| compound | space group | functional | transverse speed of sound in a polycrystal [km/s] | elastic Debye temperature [K] |
|---|---|---|---|---|
| ordered Ga0.2Al0.8N | R3m | DFT (PBEsol) | 5.474 | 822.6 |